Simulation summary

orthorhombic cadmium orthostannate by PBE+D3 → enthalpy of formation -1.53 eV/atom
LiAg3Pd2H4 (Amm2) by DFT-PBEsol (remark: doubtful: it includes the strain energy of another functional's geometry) → enthalpy of formation -0.07 eV/atom
β-germanium(IV) nitride (P63/m, #176) by DFT (LDA) (remark: doubtful: it includes the strain energy of another functional's geometry) → enthalpy of formation -0.41 eV/atom [expt.: Ge3N4 (phase not stated): formation enthalpy = -15.1 kcal/mol (298 K)]
BiSbSeTe2 (C2/m, #12) by PET-OMat-S (machine-learned potential) (remark: doubtful: it includes the strain energy of another functional's geometry) → enthalpy of formation -0.23 eV/atom
NiAs-type chromium monotelluride by DFT-PBE (remark: doubtful: it includes the strain energy of another functional's geometry) → enthalpy of formation 0.00 eV/atom
NiSi2 (Fm-3m) by revPBE (remark: doubtful: it includes the strain energy of another functional's geometry) → enthalpy of formation -0.28 eV/atom [expt.: formation enthalpy = -94.2 kJ/mol (298 K)]
Ga3TeSe2, two-dimensional crystal by DFT-PBE → enthalpy of formation -0.50 eV/atom
Na-Li-Zn-Ga compound NaLi5ZnGa2 (Cm, #8) by PET-OMat-S (machine-learned potential) (remark: doubtful) → enthalpy of formation -0.15 eV/atom
PdTeSe (P3m1, #156) by PET-OMat-S (machine-learned potential) → enthalpy of formation -0.32 eV/atom
In5GaSe6 (indium gallium selenide), two-dimensional crystal by DFT-r2SCAN (remark: doubtful: it includes the strain energy of another functional's geometry) → enthalpy of formation -0.66 eV/atom
Mg3ZnS4 (R-3m) by DFT-PBEsol → enthalpy of formation -1.25 eV/atom
Sc5In3N8 (scandium indium nitride) (Cmm2, #35) by DFT-PBE (remark: doubtful: it includes the strain energy of another functional's geometry) → enthalpy of formation -1.08 eV/atom
Ge2TiSiN4O2 (P1, #1) by DFT (LDA) (remark: doubtful: it includes the strain energy of another functional's geometry) → enthalpy of formation -1.35 eV/atom
Zn2Al3CrS8 (zinc aluminum chromium sulfide) (R-3m, #166) by DFT-PBE → enthalpy of formation -0.97 eV/atom
Rh-Co compound RhCo2 (Immm, #71) by MACE-MPA-0 (machine-learned potential) → enthalpy of formation 0.06 eV/atom
SnSSe (Imma, #74) by DFT (LDA) (remark: doubtful: it includes the strain energy of another functional's geometry) → enthalpy of formation -0.40 eV/atom